## HfZrSn2S8 [C2/m]
DD-r2SCANH results
computed VBM–CBM gap: 1.40 eV

## Ag2CdSnSTe3 [Cm, #8], -3% [010] uniaxial strain, lateral dimensions fixed
GW (G0W0 from r2SCAN) results
computed VBM–CBM gap: 0.63 eV

## RbSnAs [P3m1, #156]
PBEsol results
computed VBM–CBM gap: 0.32 eV

## Sc2Hf2O7 [C2/m, #12], lattice parameters set to In2Hf2O7 values
r2SCAN results
computed VBM–CBM gap: 4.80 eV

## Be2Si2N3Sb [C2]
RS-DDH results
computed VBM–CBM gap: 2.54 eV

## Cs2RbRhCl6 [Fm-3m]
LDA results
computed VBM–CBM gap: 1.77 eV

## Nb2PtAl3 [P63/mmc, #194]
HSE06 results
computed VBM–CBM gap: 0.00 eV

## InAl3AsSb3 [Cm, #8], +3% biaxial (001) strain at constant perpendicular cell length
HSE06 results
computed VBM–CBM gap: 0.74 eV

## YScCO [P63mc, #186], lattice parameters set to YAlCO values
PBEsol results
computed VBM–CBM gap: 1.56 eV

## Cd6TeS5 [Cm, #8]
B1WC results
computed VBM–CBM gap: 1.53 eV

## CaSn2Te3 [Immm]
PBEsol0 results
computed VBM–CBM gap: 1.41 eV

## ZnSnP2 [P-4m2], -2% biaxial strain in the (001) plane
HSEsol results
computed VBM–CBM gap: 1.27 eV
experimental value: ZnSnP2 (chalcopyrite, I-42d): band gap = 1.45 eV (300 K, direct, undoped)

## Hf2PtSe3STe2 [Cm], +1% biaxial strain in the (001) plane
M05 results
computed VBM–CBM gap: 1.57 eV

## chalcopyrite zinc tin nitride
B1WC results
computed VBM–CBM gap: 1.07 eV

## YPt3Ge [P4mm]
HSE06 results
computed VBM–CBM gap: 0.00 eV

## InAlPSb [Pm, #6]
LDA results
remark: doubtful: the gap is so narrow that the bands may be crossed or inverted
computed VBM–CBM gap: 0.12 eV